Simulation summary

SiN* dissociation to N* and Si* on the Al/Ir-terminated IrAl(110) surface | RPBE//rev-vdW-DF2 (remark: not checked against measurements) | ΔE of reaction with adsorbates at infinite separation 0.28 eV
amorphous Si<sub>28</sub>B<sub>6</sub>P<sub>4</sub>O<sub>75</sub> (BPSG, 3 B : 2 P : 14 Si), reaction B-O + HF → B-F + H-O of one molecule with one B-O bond, at one 1.36 Å bond picked as typical, with the attacked B bonded to 3 O, and the leaving O to 1 B and 1 Si at an angle of 124° to the bond | r²SCAN on r²SCAN+rVV10 geometries (remark: the same calculation in r2SCAN+rVV10 missed its lab check on reaction energies; the glass is a bond-switching model; the attacked bond doesn't fully break) | net reaction energy E<sub>rxn</sub> (reference: molecule in vacuum and empty glass matrix, negative values favorable) -0.15 eV
elementary step CH<sub>3</sub>CH(CH<sub>3</sub>)NCCHN* → CH<sub>3</sub>C(CH<sub>3</sub>)NCCHN* + H* at the Co/Si-terminated (100) surface of CoSi | r²SCAN+rVV10//rev-vdW-DF2 (remark: not checked against measurements; the slab's lower magnetic state isn't used) | ΔE of reaction with adsorbates at infinite separation 0.49 eV
amorphous Si<sub>3</sub>N<sub>4</sub> surface terminated with 4.3 NH<sub>2</sub> and 4.3 NH per nm², etch step (*N)2(*NH)SiF + H2O(g) → (*N)(*NH)SiF(OH) + *NH (H2O breaking the Si-N back bond (to *N)), at the Si that starts bonded to F at 1.61, N at 1.70, N at 1.78 and N at 1.82 Å, whose 1.82 Å bond breaks, 1.16 nm² cell | RPBE//r²SCAN+rVV10 (remark: not checked against measurements; its edge-sharing tetrahedra may be unusually reactive; one patch of a glass that a learned potential made; one site of one small amorphous model; the surface is metastable, as it has a lower form) | E<sub>rxn</sub> (product minus isolated reactants) -1.40 eV
CHCHCHCHCHCH* → CHCHCHCHCHC* + H* on Co(0001) | optB88-vdW//rev-vdW-DF2 (remark: not checked against measurements) | ΔE of reaction with adsorbates at infinite separation -0.02 eV
cyclo[CH(SiCl<sub>3</sub>)CHCHCHCH]* → cyclo[CH(SiCl<sub>2</sub>)CHCHCHCH]* + Cl* on Si-terminated tetragonal MoSi<sub>2</sub>(112) | rev-vdW-DF2 (remark: not checked against measurements; the surface itself rearranges) | ΔE of reaction with adsorbates at infinite separation -1.03 eV
cyclo[CH<sub>2</sub>CH<sub>2</sub>CH<sub>2</sub>CHCH](ads) → cyclo[CH<sub>2</sub>CH<sub>2</sub>CHCHCH](ads) + H(ads) over Al-terminated Al<sub>3</sub>Ta (110) | RPBE//rev-vdW-DF2 (remark: not checked against measurements) | ΔE of reaction with adsorbates at infinite separation 0.25 eV
amorphous SiO<sub>2</sub> with a methylated surface, used as a model of SiOCH, having 2.8 Si-CH<sub>3</sub> and 1.4 OH per square nanometer, reaction RuCpEt(CO)2 → Ru(C5H5)Et(CO)* + CO (RuCpEt(CO)2 = dicarbonyl(cyclopentadienyl)(ethyl)ruthenium) at a full inhibitor layer of (dimethylamino)trimethylsilane (bound by SiMe3(NMe2) + H* → SiC3H9* + C2H7N; 0.7 per nm²), 1.45 nm² cell | r²SCAN+rVV10 (remark: not checked against measurements; one patch of a glass that a learned potential made; the separated products may be too high; the slab may have a lower form) | E(separated products) − E(separated reactants) 1.74 eV